Calculated properties

| formula | system | theory | remark | log10 of the uptake rate on W(110) over that on SiO2 (150 °C) |
|---|---|---|---|---|
| bare W(110) versus amorphous SiO2 with 4.1 OH per nm² | initial uptake of tricarbonyl(trimethylenemethane)ruthenium after the inhibitor acetic acid (100 Pa; a layer with a one-molecule gap in each cell wherever it stays), precursor at 10 Pa | transition-state theory on r2SCAN+rVV10 (no better than guessing on published processes) | this method missed its lab check on sticking probabilities; first steps on ideal surfaces, not a film's selectivity; one patch of a glass that a learned potential made; the reference surface relaxed to a lower form; the slab has a lower form; this approach missed its lab check on selectivity; uptake on W(110) is rough | -14.2 |